DFT results

[optB88-vdW//rev-vdW-DF2] reaction Al(C2H5)(acac)* → Al(acac)* + C2H5* on Al/Rh-terminated RhAl(110), acac: acetylacetonate (remark: this method puts whole depositions too far uphill): reaction energy at infinite separation of the adsorbed species = 0.30 eV